Task: estimate the rev-vdW-DF2 result for an ordered monolayer of the phosphonic acid C12H11O3P (R-PO(OH)2 → RPO3H* + H*, R = biphenyl-4-yl, H* on a surface anion) on clean Cu2O(111) surface (molecular coverage 3.23 nm⁻², 1 per periodic cell) (remark: a non-stoichiometric surface may be more stable; includes a rearrangement of the surface).
Answer: mean number of bonds to the surface 1 per molecule and bond length from the molecule's O to the surface's Cu 1.85 Å

Q: What does rev-vdW-DF2 give for an ordered monolayer of the thiol C6H6S (R-SH → RS* + H*, R = phenyl, H* on a surface anion) on bare anatase TiO2(101) (2.58 molecules per nm², 1 per cell) (remark: protons moved, so the layer isn't quite the equation's product)?
A: The mean number of bonds to the surface is 1 per molecule and the bond length from the molecule's S to the surface's Ti is 2.79 Å.

Q: What does rev-vdW-DF2 give for an ordered monolayer of the carboxylic acid C7H6O2 (R-COOH → RCOO* + H*, R = phenyl, H* on a surface anion) on clean (001) surface of monoclinic WO3 (molecular coverage 1.84 nm⁻², 1 per periodic cell) (remark: protons moved, so the layer isn't quite the equation's product)?
A: The mean number of bonds to the surface is 1 per molecule and the bond length from the molecule's O to the surface's W is 2.21 Å.

Q: What does rev-vdW-DF2 give for an ordered monolayer of the thiol C6H6S (R-SH → RS* + H*, R = phenyl, H* on a surface anion) on clean (001) surface of monoclinic HfO2 (molecular coverage 2.53 nm⁻², 2 per periodic cell) (remark: includes a rearrangement of the surface)?
A: The mean number of bonds to the surface is 1.5 per molecule and the mean bond length from the molecule's S to the surface's Hf is 2.70 Å.

Task: estimate the rev-vdW-DF2 result for an ordered monolayer of the phosphonic acid C2H7O3P (R-PO(OH)2 → RPO3H* + H*, R = ethyl, H* on a surface anion) on clean α-Al2O3(0001) surface (molecular coverage 3.41 nm⁻², 2 per periodic cell) (remark: protons moved, so the layer isn't quite the equation's product; includes a rearrangement of the surface).
Answer: mean number of bonds to the surface 2 per molecule and mean bond length from the molecule's O to the surface's Al 1.81 Å

Q: What does rev-vdW-DF2 give for an ordered monolayer of the phosphonic acid C12H11O3P (R-PO(OH)2 → RPO3H* + ½ H2, R = biphenyl-4-yl) on adsorbate-free Ru(0001) surface (molecular coverage 3.97 nm⁻², 2 per periodic cell)?
A: The mean number of bonds to the surface is 3 per molecule and the mean bond length from the molecule's O to the surface's Ru is 2.23 Å.

Q: What does rev-vdW-DF2 give for an ordered monolayer of the phosphonic acid C6H7O3P (R-PO(OH)2 → RPO3* + H2, R = phenyl) on clean TiN(100) surface (molecular coverage 3.74 nm⁻², 1 per periodic cell)?
A: The mean number of bonds to the surface is 3 per molecule and the mean bond length from the molecule's O to the surface's Ti is 1.99 Å.

Task: estimate the rev-vdW-DF2 result for an ordered monolayer of the carboxylic acid C3H6O2 (R-COOH → RCOO* + ½ H2, R = ethyl) on bare Cu(100) (4.51 molecules per nm², 2 per cell).
Answer: mean number of bonds to the surface 2.5 per molecule and mean bond length from the molecule's O to the surface's Cu 2.04 Å